First-principles data

| crystal | space group | case | theory | remark | result |
|---|---|---|---|---|---|
| reaction Co(CH3CH(CH2)CH3)(tmeda)Cl* → Co(tmeda)Cl* + CH3CH(CH2)CH3* on Al/Co-terminated CoAl(110) | - | tmeda: tetramethylethylenediamine | harmonic transition-state theory on RPBE//rev-vdW-DF2 | the barrier may be far too high, as the path may not begin at the reactant's lowest pose | log10 of the reverse rate constant in s⁻¹ at 300 °C, per site at unit coverages 3.1 |
| sellaite (MgF₂) | - | Zr atom occupying a Mg lattice site | DFT-r2SCAN | - | Zr–F nearest-neighbour bond length for charge +1 2.07 Å; magnitude of the Zr displacement from its lattice site for defect charge +1 0.00 Å; Zr–F nearest-neighbour bond length for charge 0 2.16 Å; magnitude of the Zr displacement from its lattice site for defect charge 0 0.00 Å |
| otherwise hydrogen-terminated Ge(001) 2x1 surface | - | reaction SiH2* → Si* + H2(g) (elimination from an adsorbed fragment; the group's H leaves with one of its own H atoms) bridging neighbouring atoms of two dimers in one row (Ge and Ge), surface supercell of 2.56 nm² | r²SCAN+rVV10 | not checked against measurements | reaction energy to the separated products 1.26 eV; reaction energy to the adsorbed products, before desorption 1.25 eV; E_des (product) 0.01 eV |
| β-Si₃N₄(0001) with NH₂ and NH coverages of 6.0 and 6.0 nm⁻² | - | band of the N-H stretch of hydrogen-bonded NH2 bonded to two Si (the higher in wavenumber of 2 such; one mode per cell) at the reacting site before the step N-MoF5* + N2H4 → N-MoF4(NHNH2)* + HF (earlier: MoF6 binds at N-H and loses F as HF; one surface proton had also moved), simulation cell of 1.5 nm² | DFT-PBEsol | - | average length of the bonds undergoing the stretching vibration 1.068 Å |
| cubic tantalum carbide (TaC) | Fm3̄m | Cl interstitial migration, at rest Cl takes a site of C and pushes that atom out, under 1 bar each of HCl and H2, as if the solution stayed dilute and no compound formed | r²SCAN+rVV10 + harmonic transition-state theory on rescaled r²SCAN geometries and vibrations | not checked against measurements; the small cell strains the interstitial, raising its energy; the small cell strains the saddle, raising its energy; a lower path may have been missed | log10 permeability in atoms/(m·s) at 100 °C -153.4; log10 permeability in atoms/(m·s) at 400 °C -77.4; log10 permeability in atoms/(m·s) at 800 °C -42.2 |
| Mn substituting for Si at the (112)[1-10] symmetric tilt grain boundary in C11b MoSi2 | - | 1.22 solute atoms per nm² | DFT-PBEsol | not checked against measurements | segregation energy at the most favourable site relative to the corresponding bulk MoSi₂ site, negative if bound -0.86 eV |
| vacuum-separated HfO₂ (010) slab containing 6 cation planes and constructed from the antipolar orthorhombic structure (space group Pbca) | - | hkl for a 10.0 × 5.2 × 5.0 Å cell, ε_biax = +3%, bare | one-shot HSE06 on r²SCAN+rVV10 orbitals and geometries | not checked against measurements; the k-mesh can miss a band edge | ionisation energy I (mean of top and bottom faces) 9.07 eV; electron affinity χ (two-surface average) 3.30 eV; calculated electronic band gap (counting any surface states) 5.77 eV |
| model Mo native-oxide surface (amorphous MoO₃, 4.1 OH sites/nm²) with respect to amorphous HfO₂ (6.7 OH sites/nm²) | - | initial uptake of tetrakis(dimethylamido)hafnium with no inhibitor, at 10 Pa precursor | transition-state theory on rev-vdW-DF2//r²SCAN+rVV10 (no better than guessing on published processes) | this method missed its lab check on sticking probabilities; first steps on ideal surfaces, not a film's selectivity; one patch of a glass that a learned potential made; this approach missed its lab check on selectivity; uptake on oxidised Mo may be too high | orders of magnitude in uptake-rate ratio, oxidized Mo over HfO₂, at 150 °C 0.0; orders of magnitude in uptake-rate ratio, oxidized Mo over HfO₂, at 250 °C 0.0; orders of magnitude in uptake-rate ratio, oxidized Mo over HfO₂, at 350 °C 0.2 |